| formula | space group | system | measured | theory | remark | result |
|---|---|---|---|---|---|---|
| PdPt2Si4 | No. 166 | - | - | DFT-r2SCAN | - | D_calc 9.064 g/cm^3; average nearest-neighbour interatomic distance 2.484 Å; unit-cell parameter a 3.857 Å; lattice constant c 25.98 Å; Pt-site bond length averaged over the 8 nearest neighbours 2.509 Å |
| C22H24Se4 | No. 2 | - | - | r2SCAN+D3(BJ) | - | D_calc 1.928 g/cm^3; average nearest-neighbour interatomic distance 1.217 Å; unit-cell parameter a 6.231 Å; b 10.60 Å; lattice constant c 15.86 Å; Se-site bond length averaged over the 2 nearest neighbours 1.897 Å |
| MgZr7 | No. 71 | - | - | DFT-r2SCAN | - | D_calc 5.906 g/cm^3; average nearest-neighbour interatomic distance 3.005 Å; unit-cell parameter a 3.127 Å; b 9.887 Å; lattice constant c 12.06 Å; Mg-site bond length averaged over the 14 nearest neighbours 3.375 Å |
| Cd2Sn2STe3 | No. 99 | - | - | DFT-r2SCAN | - | D_calc 6.206 g/cm^3; average nearest-neighbour interatomic distance 2.873 Å; unit-cell parameter a 4.247 Å; lattice constant c 13.01 Å; Cd-site bond length averaged over the 6 nearest neighbours 3.129 Å |
| NbNi5Pd3 | No. 44 | - | - | DFT-r2SCAN | - | D_calc 10.19 g/cm^3; average nearest-neighbour interatomic distance 2.559 Å; unit-cell parameter a 3.600 Å; b 7.980 Å; lattice constant c 8.008 Å; Ni-site bond length averaged over the 12 nearest neighbours 2.618 Å |
| Mo5Cr3 | No. 123 | - | - | DFT-r2SCAN | - | D_calc 9.346 g/cm^3; average nearest-neighbour interatomic distance 2.617 Å; unit-cell parameter a 3.046 Å; lattice constant c 12.18 Å; mean first-shell distance at the Mo site 2.798 Å |
| CsAlCl2Br2 | No. 160 | - | - | DFT-r2SCAN | - | D_calc 3.511 g/cm^3; average nearest-neighbour interatomic distance 2.677 Å; unit-cell parameter a 5.224 Å; lattice constant c 23.45 Å; Al-site bond length averaged over the 8 nearest neighbours 2.822 Å |
| NbRhNi2 | No. 123 | - | - | DFT-r2SCAN | - | D_calc 10.07 g/cm^3; average nearest-neighbour interatomic distance 2.612 Å; unit-cell parameter a 3.694 Å; lattice constant c 3.783 Å; Nb-site bond length averaged over the 12 nearest neighbours 2.633 Å |
| Ti3VAl2N2 | No. 164 | P-3m1 order with 17% unlike pairs | - | DFT-r2SCAN | - | D_calc 4.525 g/cm^3; average nearest-neighbour interatomic distance 2.234 Å; unit-cell parameter a 2.945 Å; lattice constant c 27.01 Å |
| Mg3WPd12 | No. 123 | - | - | DFT-r2SCAN | - | D_calc 10.51 g/cm^3; average nearest-neighbour interatomic distance 2.741 Å; unit-cell parameter a 3.912 Å; lattice constant c 15.84 Å; Pd-site bond length averaged over the 12 nearest neighbours 2.778 Å |
| Ti2Ru | No. 164 | - | - | DFT-r2SCAN | - | D_calc 7.159 g/cm^3; average nearest-neighbour interatomic distance 2.683 Å; unit-cell parameter a 4.405 Å; lattice constant c 5.433 Å; mean first-shell distance at the Ti site 2.827 Å |
| Ti2Ta2Ru2Co3Ni3 | No. 8 | - | - | DFT-r2SCAN | - | D_calc 10.77 g/cm^3; average nearest-neighbour interatomic distance 2.454 Å; unit-cell parameter a 8.181 Å; b 4.736 Å; lattice constant c 8.501 Å; lattice parameter β (conventional cell) 108.6 deg |
| MgMnZn | No. 129 | - | - | DFT-r2SCAN | - | D_calc 5.452 g/cm^3; average nearest-neighbour interatomic distance 2.573 Å; unit-cell parameter a 2.866 Å; lattice constant c 10.73 Å; Mn-site bond length averaged over the 13 nearest neighbours 2.595 Å |
| Ca2MoRuO6 | C2/m | - | - | DFT-r2SCAN | - | D_calc 5.536 g/cm^3; average nearest-neighbour interatomic distance 2.062 Å; unit-cell parameter a 10.21 Å; b 2.961 Å; lattice constant c 7.402 Å; lattice parameter β (conventional cell) 90.27 deg |
| Mo3Cd | No. 223 | - | - | DFT-r2SCAN | - | D_calc 10.22 g/cm^3; average nearest-neighbour interatomic distance 2.608 Å; unit-cell parameter a 5.066 Å; Cd-site bond length averaged over the 12 nearest neighbours 2.832 Å |
| IrNi3Ti6Al2 | No. 156 | - | - | DFT-PBEsol | - | D_calc 6.942 g/cm^3; average nearest-neighbour interatomic distance 2.480 Å; unit-cell parameter a 4.325 Å; lattice constant c 10.48 Å; mean first-shell distance at the Ti site 2.806 Å |
| Pd2AgGe | No. 123 | - | - | DFT-PBEsol | - | D_calc 10.81 g/cm^3; average nearest-neighbour interatomic distance 2.743 Å; unit-cell parameter a 4.025 Å; lattice constant c 3.728 Å; Ge-site bond length averaged over the 12 nearest neighbours 2.778 Å |
| C8H24Al2N2 | No. 14 | - | - | HSE06+D3 | - | D_calc 1.058 g/cm^3; average nearest-neighbour interatomic distance 1.197 Å; lattice parameter β (conventional cell) 93.02 deg |
| BaFe2Si | P63/mmc | - | - | DFT-PBEsol | - | D_calc 5.810 g/cm^3; unit-cell parameter a 4.029 Å; Fe-site bond length averaged over the 6 nearest neighbours 2.336 Å |
| NiW8 | No. 139 | - | - | DFT-r2SCAN | - | D_calc 18.23 g/cm^3; average nearest-neighbour interatomic distance 2.691 Å; unit-cell parameter a 9.351 Å; lattice constant c 3.186 Å; Ni-site bond length averaged over the 8 nearest neighbours 2.684 Å |
| BaSr2CdSb2O | No. 107 | - | - | DFT-r2SCAN | - | D_calc 5.296 g/cm^3; average nearest-neighbour interatomic distance 2.757 Å; unit-cell parameter a 4.984 Å; lattice constant c 17.28 Å; mean first-shell distance at the Cd site 2.868 Å |
| Ca2C | Fm-3m | - | - | DFT-r2SCAN | - | D_calc 2.482 g/cm^3; average nearest-neighbour interatomic distance 2.716 Å; unit-cell parameter a 6.272 Å; Ca-site bond length averaged over the 4 nearest neighbours 2.716 Å |
| MgZn5S6 | No. 21 | - | - | DFT-PBEsol | - | D_calc 3.807 g/cm^3; average nearest-neighbour interatomic distance 2.333 Å; unit-cell parameter a 5.406 Å; b 16.22 Å; lattice constant c 5.407 Å; Zn-site bond length averaged over the 4 nearest neighbours 2.326 Å |
| YPO4 | No. 141 | - | density 4.307 g/cm³ (xenotime (zircon type), 299 K, X-ray density, X-ray diffraction), a = 6.885, c = 5.982 Å | DFT-PBEsol | - | D_calc 4.979 g/cm^3; average nearest-neighbour interatomic distance 2.088 Å; unit-cell parameter a 5.080 Å; lattice constant c 9.506 Å; P-site bond length averaged over the 8 nearest neighbours 2.053 Å |
| Cu10AlCo | No. 189 | - | - | DFT-r2SCAN | - | D_calc 8.532 g/cm^3; average nearest-neighbour interatomic distance 2.539 Å; unit-cell parameter a 4.400 Å; lattice constant c 8.372 Å; Co-site bond length averaged over the 12 nearest neighbours 2.544 Å |
| NbCo4Ge5 | No. 123 | - | - | DFT-PBEsol | - | D_calc 8.971 g/cm^3; average nearest-neighbour interatomic distance 2.518 Å; unit-cell parameter a 2.909 Å; lattice constant c 15.13 Å; mean first-shell distance at the Ge site 2.499 Å |
| KNp2Te6 | No. 71 | - | - | DFT-PBEsol | - | D_calc 7.288 g/cm^3; average nearest-neighbour interatomic distance 3.062 Å; unit-cell parameter a 4.218 Å; b 5.974 Å; lattice constant c 23.12 Å; Te-site bond length averaged over the 4 nearest neighbours 3.063 Å |
| Nb2MnRu3 | No. 123 | - | - | DFT-PBEsol | not the ground state | D_calc 10.19 g/cm^3; average nearest-neighbour interatomic distance 2.662 Å; unit-cell parameter a 3.132 Å; lattice constant c 9.041 Å; Nb-site bond length averaged over the 14 nearest neighbours 2.872 Å |
| HfZrCu2Ga2 | No. 187 | P-6m2 order with 25% unlike pairs | - | DFT-r2SCAN | - | D_calc 9.127 g/cm^3; average nearest-neighbour interatomic distance 2.560 Å; unit-cell parameter a 4.202 Å; lattice constant c 25.51 Å |
| Al3S4 | No. 12 | - | - | DFT-r2SCAN | - | D_calc 2.819 g/cm^3; average nearest-neighbour interatomic distance 2.393 Å; unit-cell parameter a 11.75 Å; b 3.491 Å; lattice constant c 6.095 Å; lattice parameter β (conventional cell) 99.89 deg |
| Nb4VCu5 | No. 123 | - | - | DFT-r2SCAN | - | D_calc 8.582 g/cm^3; average nearest-neighbour interatomic distance 2.686 Å; unit-cell parameter a 2.722 Å; lattice constant c 19.33 Å; Cu-site bond length averaged over the 12 nearest neighbours 2.727 Å |
| Hf2WS2Se4 | No. 8 | - | - | rev-vdW-DF2 | - | D_calc 7.712 g/cm^3; average nearest-neighbour interatomic distance 2.554 Å; unit-cell parameter a 18.43 Å; b 3.529 Å; lattice constant c 6.096 Å; lattice parameter β (conventional cell) 90.59 deg |